Simulation summary

At the r²SCAN level, the (110) surface of SiGe (Imm2) (10.3 Å film, hydrogen-capped) shows a distance between the film's outermost nuclei other than H of 7.965 Å and a shortest distance between two atoms other than H of 2.365 Å.
According to GGA-PBEsol, silicon-I(111) (hydrogen-terminated film, 6.3 Å thick) has a distance between the film's outermost nuclei other than H of 3.868 Å and a shortest distance between two atoms other than H of 2.347 Å.
At the GGA-PBEsol level, SnSiGe2(010) (Fmm2) (hydrogen-terminated film, 14.8 Å thick) shows a distance between the film's outermost nuclei other than H of 13.45 Å and a shortest distance between two atoms other than H of 2.414 Å.
At the r²SCAN level, the (010) surface of SnSi3 (Fmm2) (4.8 Å film, hydrogen-capped) shows a distance between the film's outermost nuclei other than H of 3.506 Å and a shortest distance between two atoms other than H of 2.363 Å.
According to GGA-PBE, zinc-blende tin carbide(110) (F-43m) (hydrogen-terminated film, 9.0 Å thick) has a distance between the film's outermost nuclei other than H of 7.173 Å and a shortest distance between two atoms other than H of 2.177 Å.
At the GGA-PBEsol level, 4H-silicon carbide(10-10) (hydrogen-terminated film, 10.7 Å thick) shows a distance between the film's outermost nuclei other than H of 9.768 Å and a shortest distance between two atoms other than H of 1.878 Å.
According to GGA-PBEsol, the (11-20) surface of GeSi3 (R3m) (7.8 Å film, hydrogen-capped) has a distance between the film's outermost nuclei other than H of 5.860 Å and a shortest distance between two atoms other than H of 2.342 Å.
According to DFT-LDA, SnSi2Ge3(010) (Imm2) (hydrogen-terminated film, 12.0 Å thick) has a distance between the film's outermost nuclei other than H of 10.20 Å and a shortest distance between two atoms other than H of 2.362 Å.